[r²SCAN] cubic HfPbO3 (space group Pm-3m, no. 221): mean Bader charge (Pb) = 1.41 e, mean Bader charge (Hf) = 2.71 e, mean Bader charge (O) = -1.37 e
[r²SCAN+rVV10] TaZrSe4 (space group P2/m, no. 10): volume = 24 Å³/atom
[r²SCAN] ZrYB4 (space group Immm, no. 71) (remark: metallic, and in good metals electrons carry most of the heat): electronic thermal conductivity by Wiedemann Franz at 300 K = 77 W/(m K), bulk over shear modulus = 1.02, longitudinal sound speed = 9.20 km/s, transverse sound speed = 6.00 km/s, mean sound speed = 6.58 km/s, Debye temperature = 877 K, minimum lattice thermal conductivity = 2.4 W/(m K)
[r²SCAN] Cu2LaSi2 (space group I4/mmm, no. 139): quadrupole coupling size (Cu) = 7.83 MHz, highest NQR line (Cu) = 3.92 MHz, field gradient Vzz (Si) = 2.12 ×10²¹ V/m², field gradient's asymmetry (Si) = 0.00